Calculated properties

B3LYP-D4/C-PCM with 12 explicit outer waters gives aqueous [CrO2(C4H5O6)(OH)] (tetrahedral, singlet, ligand bound by 1 alcohol O, protonated at alcohol O and carboxyl O ×2; ligand, in any protonation state: L-tartrate) an average of the Cr–O(alcohol) bond lengths of 1.754 Å, a mean bond length ⟨Cr–O_oxo⟩ of 1.572 Å, a mean Cr–O(hydroxido) bond length of 1.725 Å, a nHB donated to outer-shell waters of 4 and a number of hydrogen bonds accepted from outer-sphere water molecules of 3. B3LYP-D4/C-PCM with 12 explicit outer waters gives aqueous [CrO2(C6H7O7)(OH)] (tetrahedral, singlet, ligand bound by 1 alcohol O, protonated at carboxyl O ×3; ligand, in any protonation state: citrate) an average of the Cr–O(alcohol) bond lengths of 1.747 Å, a mean bond length ⟨Cr–O_oxo⟩ of 1.570 Å, a mean Cr–O(hydroxido) bond length of 1.715 Å, a nHB donated to outer-shell waters of 3 and a number of hydrogen bonds accepted from outer-sphere water molecules of 4.